Simulation summary

4H-SiC(0001), with one H on each top Si atom, F atom (bonded to Si of the surface; one of 2 alike) of reacted ClF3 (split into ClF (with no bond to the surface) and 2 × F (on Si)), coverage 1.02 per nm² by r²SCAN+rVV10 (remark: other products may be lower) -> F–Si bond length to the surface 1.60 Å, height relative to the topmost heavy atom of the surface before adsorption 1.6 Å